| compound | case | method | remark | reaction energy (each species adsorbed separately) [eV] |
|---|---|---|---|---|
| transfer of one O atom from adsorbed CH2C(CH2)CH2O to the Ru(10-15) surface to leave adsorbed trimethylenemethane (TMM) | tmm: trimethylenemethane | RPBE//rev-vdW-DF2 | not checked against measurements | -1.12 |
| reaction Mo(CH2CHCH2)Cp(CO)2* + O* → Mo(CH2CCH2)Cp(CO)2* + OH* on Mo(111) | - | RPBE//rev-vdW-DF2 | this method puts whole depositions too far uphill | -1.13 |